Simulation summary

crystal & space group & functional & shortest Mn–neighbor distance in the first coordination shell [Å] & longest Mn–X distance (X = first-shell neighbor) [Å] \\
\hline
Fe2Mn & C2/m & GGA-PBEsol & 2.441 & 2.457 \\